{"compound": "Sn2Se3", "space_group": "R-3m", "method": "HSE06+D3(BJ)", "average DOS within approximately ±0.2 eV of the Fermi level [states/eV per atom]": 0.281}
{"compound": "HfZr₃N₄", "space_group": "P4/mmm", "method": "mBEEF", "average DOS within approximately ±0.2 eV of the Fermi level [states/eV per atom]": 0.309}
{"compound": "LaZnSi(11-20)", "space_group": "P-6m2", "system": "d_slab = 10.4 Å", "method": "GAM", "average DOS within approximately ±0.2 eV of the Fermi level [states/eV per atom]": 0.816}
{"compound": "YSc2Cu", "system": "(110) film, about 8 Å thick (on the ordered crystal's own axes), with Li for the outermost Sc", "method": "HISS", "average DOS within approximately ±0.2 eV of the Fermi level [states/eV per atom]": 0.774}
{"compound": "Ta2NbRu3", "space_group": "P4/mmm", "method": "PBEsol", "average DOS within approximately ±0.2 eV of the Fermi level [states/eV per atom]": 0.744}
{"compound": "LaPdGa₂Si", "space_group": "Imm2", "method": "r2SCAN+SOC", "average DOS within approximately ±0.2 eV of the Fermi level [states/eV per atom]": 0.243}
{"compound": "Au₈AgZn₆", "system": "(0001) surface slab, approximately 11 Å thick, indexed in the ordered unit cell, with Pd on the outermost Au sites", "method": "PBEsol", "remark": "doubtful", "average DOS within approximately ±0.2 eV of the Fermi level [states/eV per atom]": 0.368}
{"compound": "AuCu₂Zn", "system": "(110) surface slab, t_film ≈ 9 Å, surface ∥ parent {101}_tet, Ag replacing the outermost Au", "method": "r²SCAN", "remark": "doubtful", "average DOS within approximately ±0.2 eV of the Fermi level [states/eV per atom]": 0.296}
{"compound": "Ti₂Pd₃(110)", "space_group": "Cmcm", "system": "d_slab = 17.8 Å", "method": "HSE06", "average DOS within approximately ±0.2 eV of the Fermi level [states/eV per atom]": 0.532}
{"compound": "Sr₂YCu₃O₆", "system": "(101) surface slab, approximately 11 Å thick, indexed in the ordered unit cell, with Zn on the outermost Cu sites", "method": "r²SCAN", "average DOS within approximately ±0.2 eV of the Fermi level [states/eV per atom]": 0.118}
{"compound": "LaCuIn", "space_group": "P-62m", "method": "HSE06", "average DOS within approximately ±0.2 eV of the Fermi level [states/eV per atom]": 0.488}
{"compound": "V₈N(100)", "space_group": "P4₂/mnm", "system": "d_slab = 4.3 Å", "method": "HISS", "average DOS within approximately ±0.2 eV of the Fermi level [states/eV per atom]": 0.764}
{"compound": "Sr₂YS₃", "space_group": "P-3m1", "method": "optB88-vdW", "average DOS within approximately ±0.2 eV of the Fermi level [states/eV per atom]": 0.256}
{"compound": "IrCo₄Pt(11-20)", "space_group": "P-3m1", "system": "d_slab = 7.8 Å", "method": "PBEsol", "average DOS within approximately ±0.2 eV of the Fermi level [states/eV per atom]": 1.194, "spin polarization ratio near the Fermi energy [%]": -41.05, "maximum local spin moment [Bohr magnetons]": 1.984}
{"compound": "Mg₃PtPd₂Ga₃(10-10)", "space_group": "P-62m", "system": "d_slab = 12.0 Å", "method": "r²SCAN", "remark": "doubtful", "average DOS within approximately ±0.2 eV of the Fermi level [states/eV per atom]": 0.403}
{"compound": "Hf₂TiNbN₄", "space_group": "R3m", "method": "HISS", "average DOS within approximately ±0.2 eV of the Fermi level [states/eV per atom]": 0.292}
{"compound": "Fe₄Pd₅(100)", "space_group": "I4/mmm", "system": "d_slab = 8.0 Å", "method": "GAM", "average DOS within approximately ±0.2 eV of the Fermi level [states/eV per atom]": 0.911, "spin polarization ratio near the Fermi energy [%]": -74.83, "maximum local spin moment [Bohr magnetons]": 3.127}
{"compound": "TaNi₅(100)", "space_group": "C2/m", "system": "d_slab = 15.2 Å", "method": "OFR2", "average DOS within approximately ±0.2 eV of the Fermi level [states/eV per atom]": 0.929}
{"compound": "TiTaMo₃", "space_group": "Fmm2", "method": "BEEF-vdW", "average DOS within approximately ±0.2 eV of the Fermi level [states/eV per atom]": 0.945}
{"compound": "PtAuGa₂(010)", "space_group": "Pmc2₁", "system": "d_slab = 12.7 Å", "method": "r2SCAN+SOC", "average DOS within approximately ±0.2 eV of the Fermi level [states/eV per atom]": 0.242}
{"compound": "CaIn₂Ir₄Sn₄", "system": "(001) surface slab, approximately 14 Å thick, indexed in the ordered unit cell, with Ga on the outermost Sn sites", "method": "HSE06", "average DOS within approximately ±0.2 eV of the Fermi level [states/eV per atom]": 0.287}
{"compound": "Ag₂GaAl₄(11-20)", "space_group": "R-3m", "system": "d_slab = 7.5 Å", "method": "r²SCAN", "remark": "doubtful", "average DOS within approximately ±0.2 eV of the Fermi level [states/eV per atom]": 0.298}
{"compound": "Au₇Ag₆(10-11)", "space_group": "R-3m", "system": "d_slab = 4.6 Å", "method": "vdW-DF-C09", "remark": "doubtful: the k-mesh, or the interpolation on it, may be too coarse", "average DOS within approximately ±0.2 eV of the Fermi level [states/eV per atom]": 0.249}
{"compound": "Ni6SiS2", "space_group": "I4mm", "system": "(100) surface, 6.9 Å film", "method": "r2SCAN+rVV10", "average DOS within approximately ±0.2 eV of the Fermi level [states/eV per atom]": 0.722}